Computed values

Formula, Symmetry, System, Functional, Result
YSc₂Zn, No. 99, "neutral H interstitial defect, 32-atom cell", PBEsol, D(E) averaged from about 0.4 eV below to about 0.4 eV above E_F 1.287 states/eV per atom
V, No. 223, "(001)-oriented surface, 6.5 Å film", MS-PBEl, D(E) averaged from about 0.2 eV below to about 0.2 eV above E_F 1.514 states/eV per atom